With optPBE-vdW, we obtain for Au2 Hg1 S1 Se1 Si1 Te2 (Cm, no. 8) (remark: doubtful: the cell and its end members may not have kept one structure) an Au2HgSiSSe3–Au2HgSiSTe3 mixing energy (Cm endmembers as reference) of 4.712 meV/atom.